Simulation summary

formula  symmetry  case  method  result
Cu2CaSrAs2  P-3m1, no. 164  -  GGA-PBEsol  lattice constant a 4.168 Å; lattice parameter c 8.147 Å; ρ_calc 5.482 g/cc; mean NN distance 2.652 Å
PbRb2Se2O8  R-3m, no. 166  with the lattice vectors of K2PbSe2O8  HSE06 hybrid DFT  calculated band gap Eg 5.31 eV